Calculated properties

r2SCAN+rVV10 predicts that a gain peak (mostly the O-H stretch of weakly hydrogen-bonded OH bonded to Si; the lower in wavenumber of 2 such) in the infrared difference spectrum (after less before, reacting groups only, field normal to the surface, 20 cm-1 line width) of the step Hf-O-H* + ZrCl4 → Hf-O-ZrCl3* + HCl (earlier: HfCl4 binds at O-H and loses Cl as HCl, then H2O replaces the grafted group's Cl with OH, releasing HCl (three times)) on (101) surface of α-cristobalite SiO2 with 4.9 Q³ silanols/nm² (1.6 nm² per periodic cell) (remark: such values missed their lab check in r2SCAN+rVV10; the product may have lower forms) has a harmonic wavenumber of 3634 cm-1. rev-vdW-DF2 gives the band of the rock of SiH2 bonded to Si (mixed with the wag of SiH2 bonded to Si; one mode per cell) at the reacting site after the step Si2H6(g) → Si2H5* + H* (at the two atoms of one dimer (bare Si and bare Ge)) on adsorbate-free Si(001)-(2x1) (2.4 nm² per periodic cell) (remark: the product may have lower forms) a harmonic wavenumber of 486 cm-1. rev-vdW-DF2 predicts that the band of the C-H stretch of CH2 bonded to C and N (the 3rd highest in wavenumber of 3 such; one mode per cell) at the reacting site after the step Hf(NEtMe)4 → Hf(NEtMe)3* + NEtMe* on pristine (0001) face of beta-Si3N4 (1.5 nm² per periodic cell) (remark: such values missed their lab check in r2SCAN+rVV10; the product may have lower forms) has a harmonic wavenumber of 2748 cm-1. r2SCAN+rVV10 gives the band of the wag of NH2 bonded to two Hf (mixed with the twist of NH2 bonded to two Hf; 4 modes per cell) on aminated monoclinic HfO2(001), with 3.8 bridging NH2 and 3.8 bridging OH per nm² (1.1 nm² per periodic cell) (remark: such values missed their lab check in r2SCAN+rVV10) a harmonic wavenumber (intensity-weighted mean) of 720 cm-1 and a harmonic wavenumber with D in place of H of 557 cm-1. rev-vdW-DF2 gives the band of the Si-H stretch of SiH bonded to three Ge (one mode per cell) at the reacting site before the step Si-H* + HfCl4 → Si-HfCl3* + HCl on H-terminated Si0.5Ge0.5(100)-(2×1) (one H per dimer atom) (1.2 nm² per periodic cell) (remark: one random arrangement of the alloy) a harmonic wavenumber of 2081 cm-1. PBEsol at r2SCAN's lattice gives the hydrogen–oxygen complex (H(i)–O(i)) in ordered Hf0.5Zr0.5O2 [Pc, #7] (polar orthorhombic phase, Hf and Zr in alternate (001) planes, charge -1, at a 3-fold site of O, C1 symmetry, local vibrational mode: the 3rd highest of 3 found about its light atoms, a bend or wag of H across its bond to O) (remark: further local modes may be missing) a harmonic wavenumber of 926 cm-1. GGA-PBEsol predicts that the band of the O-H stretch of OH bonded to three In (one mode per cell) at the reacting site before the step O-H* + MoO2Cl2 → O-MoO2Cl* + HCl on hydroxylated bixbyite In2O3(111), with 3.4 bridging OH per nm² (1.8 nm² cell) (remark: such values missed their lab check in r2SCAN+rVV10) has a harmonic wavenumber of 3686 cm-1. r2SCAN+rVV10 predicts that a gain peak (mostly the antisymmetric Si-H stretch of SiH3 bonded to Si) in the infrared difference spectrum (after less before, reacting groups only, field normal to the surface, 20 cm-1 line width) of the step Si2H6(g) → Si2H5* + H* (at neighbouring atoms of two dimers in one row (bare Ge and bare Ge)) on adsorbate-free Ge(001)-(2x1) (2.6 nm² per periodic cell) (remark: the product may have lower forms) has a harmonic wavenumber of 2218 cm-1. ωB97X-D3(BJ) gives gaseous COBr2⁻ (doublet, anion of: carbonyl bromide) a harmonic wavenumber (mode 1 of 6 in ascending order) of 70 cm-1, a harmonic wavenumber (mode 2 of 6 in ascending order) of 108 cm-1, a harmonic wavenumber (mode 3 of 6 in ascending order) of 167 cm-1, a harmonic wavenumber (mode 4 of 6 in ascending order) of 193 cm-1, a harmonic wavenumber (mode 5 of 6 in ascending order) of 479 cm-1 and a harmonic wavenumber (mode 6 of 6 in ascending order) of 2039 cm-1. r²SCAN gives the manganese–hydrogen complex (Mn(Ga)–H(i)) in alpha-gallium nitride (charge 0, C3v symmetry, local vibrational mode: the 3rd highest of 3, mostly of atoms other than the defect's H, in a phonon gap) (remark: its lab check passed, but had no case like this) a harmonic wavenumber of 496 cm-1, a harmonic wavenumber (D in place of the defect's H) of 486 cm-1 and a harmonic wavenumber (¹⁵N in place of ¹⁴N at an N 1.02 Å from the defect's H) of 485 cm-1. RPBE at r2SCAN's lattice predicts that the carbon–silicon complex (C(Al)–Si(Al)) in alpha-alumina [R-3c, #167] (charge 0, C3 symmetry, local vibrational mode: the only one) (remark: its lab check passed, but had no case like this) has a harmonic wavenumber of 950 cm-1.